{"formula": "EtSH adsorbed on Ru(0001), with a quarter layer of O in hcp hollows (2×2)", "case": "coverage 0.99 per nm², intact", "xc": "rev-vdW-DF2", "shortest bond from adsorbate S to surface Ru [Å]": 2.41}